First-principles data

Q: What does DFT-r2SCAN give for K4ZnU3N8 (R-3m)?
A: The U–N nearest-neighbor distance is 2.17 Å, the Zn–N nearest-neighbor distance is 2.39 Å and the K–N nearest-neighbor distance is 2.80 Å.

Task: estimate the DFT-r2SCAN result for Sr2Rh3PdSb4 (P-4m2).
Answer: Rh–Sb nearest-neighbor distance 2.63 Å, Pd–Sb nearest-neighbor distance 2.68 Å and Sr–Rh nearest-neighbor distance 3.47 Å

Q: What does DFT-r2SCAN give for CrRh2Pd (R-3m)?
A: The Cr–Rh nearest-neighbor distance is 2.57 Å and the smallest palladium–palladium separation d_min is 2.71 Å.

Q: What does r²SCAN+rVV10 give for La4GaBiN (Cmcm)?
A: The La–N nearest-neighbor distance is 2.35 Å, the La–Ga nearest-neighbor distance is 3.06 Å and the La–Bi nearest-neighbor distance is 3.37 Å.

Q: What does DFT-r2SCAN give for ordered TiSb0.5P0.5 (R3m)?
A: The Ti–P nearest-neighbor distance is 2.44 Å and the Ti–Sb nearest-neighbor distance is 2.82 Å.

Q: What does DFT-r2SCAN give for Nb2Rh6B (Fm-3m)?
A: The Rh–B nearest-neighbor distance is 2.04 Å and the Nb–Rh nearest-neighbor distance is 2.80 Å.

Task: estimate the r²SCAN+rVV10 result for C8H16Cl6O5Re2 (P-1).
Answer: H–C nearest-neighbor distance 1.09 Å, C–O nearest-neighbor distance 1.47 Å, Re–O nearest-neighbor distance 1.67 Å and Re–Cl nearest-neighbor distance 2.30 Å

Task: estimate the DFT-r2SCAN result for Chevrel-phase UMo6S8.
Answer: Mo–S nearest-neighbor distance 2.40 Å and U–S nearest-neighbor distance 2.75 Å

Task: estimate the DFT-r2SCAN result for Y3ZrZn2 (P4/mmm).
Answer: Y–Zn nearest-neighbor distance 3.08 Å and Y–Zr nearest-neighbor distance 3.38 Å

Task: estimate the DFT-r2SCAN result for CrMnZn (Imm2).
Answer: Cr–Mn nearest-neighbor distance 2.63 Å and Mn–Zn nearest-neighbor distance 2.68 Å

Task: estimate the DFT-r2SCAN result for Sc5HfZn6 (Cmmm).
Answer: Hf–Zn nearest-neighbor distance 2.86 Å and Sc–Zn nearest-neighbor distance 2.87 Å

Q: What does DFT-r2SCAN give for Li4CePu3S8 (R-3m)?
A: The Li–S nearest-neighbor distance is 2.76 Å, the Pu–S nearest-neighbor distance is 2.79 Å and the Ce–S nearest-neighbor distance is 2.83 Å.